According to HSE, the Ga–Ta complex (Ga_Hf–Ta_Hf) in HfZrO4 (HZO) in Pc, #7 (ordered alloy, ground-state structure in each charge state) (remark: its two charges lie on unlike sites or axes; not checked against measurements) has a transition level above valence band (-1/-2) of 5.16 eV, a pressure coefficient of the transition level's height above the valence band (-1/-2) of 41 meV/GPa and a pressure coefficient of the transition level's depth below the conduction band (-1/-2) of -30 meV/GPa.

At the HSE level, the Ca–H complex (Ca_Ga–H_i) in GaN (gallium nitride) (ground-state structure at each charge state q) (remark: not checked against measurements) shows a transition level above valence band (+1/0) of 0.06 eV, a pressure coefficient of the transition level's height above the valence band (+1/0) of -6 meV/GPa and a pressure coefficient of the transition level's depth below the conduction band (+1/0) of 44 meV/GPa.

According to DD-RSH-CAM, interstitial Mo (Mo_i) in rutile germanium dioxide in P4_2/mnm, #136 (remark: a lower state may be missing; less sure for a partly filled d or f shell; an unsure finite-size correction; the host's gap may be too wide; this method missed its lab check) has a transition level above valence band (+6/+5) of 1.02 eV and a transition level below conduction band (+6/+5) of 4.17 eV.

According to DD-RSH-CAM, interstitial Pt in Ta3N5 in Cmcm (remark: a lower state may be missing; spin-orbit coupling matters here, and is left out; less sure for a partly filled d or f shell; a charge may not be stable; this method missed its lab check) has a transition level above valence band (+4/+2) of 0.06 eV and a transition level below conduction band (+4/+2) of 2.25 eV.

According to HSE, interstitial Ta (Ta_i) in rhombohedral antimony telluride in R-3m, #166 (remark: an unsure finite-size correction; a lower state may be missing; spin-orbit coupling matters here, and is left out; less sure for a partly filled d or f shell; this method missed its lab check) has a transition level above valence band (+3/-1) of 0.31 eV.

At the DD-r2SCAN level, As at the O position (As_O) in monoclinic zirconia (O sublattice position coordinated by 3 Zr atoms, mean separation 2.09 Å, total spin magnetization 1 μB (charge state 0), 0 μB (charge state -1)) (remark: it has rearranged away from the named sites; one charge is never the lowest (negative U)) shows a transition level above valence band (0/-1) of 3.77 eV and a transition level below conduction band (0/-1) of 2.24 eV.

At the DD-r2SCAN level, substitutional Pt (Pt_C) in diamond (carbon) (ground-state structure at each charge state q) (remark: the spin is unsure) shows a transition level above valence band (0/-1) of 3.85 eV, a pressure coefficient of the transition level's height above the valence band (0/-1) of 5 meV/GPa and a pressure coefficient of the transition level's depth below the conduction band (0/-1) of 0 meV/GPa.

According to HSE, Au on Ga's site in zinc-blende GaAs in F-43m (net spin 1 μB at charge -1 and 0 μB at charge -2) has a transition level above valence band (-1/-2) of 0.73 eV and a transition level below conduction band (-1/-2) of 0.62 eV.